Calculated properties

Within hybrid DFT (HSE06), C on O's site near the interface of amorphous Al2O3 on β-Ga2O3(-201) (3.4 Å into the β-Ga2O3 from interface 1) (remark: one site in one model; a metastable level; this method missed its lab check) is found to have a transition level above valence band of β-Ga2O3 (+1/0) of 3.30 eV and a transition level above valence band of β-Ga2O3 (0/-1) of 2.76 eV. the F-decorated V_O near the interface between amorphous SiO2 and the (-201) face of β-Ga2O3 (β-Ga2O3, d = 1.0 Å from interface 1) was studied in hybrid DFT (HSE06) (remark: one site in one model; this method missed its lab check), where its transition level above valence band of β-Ga2O3 (+1/0) equals 4.13 eV.